DFT results

* P63/mmc C(0001) on Cmcm SnSe(010): r2SCAN+rVV10 with HSE06 band edges (remark: this method failed a lab check: a barrier's change between two metals on one substrate) Ec − EF at the interface 0.459 eV, EF − Ev at the interface 0.0304 eV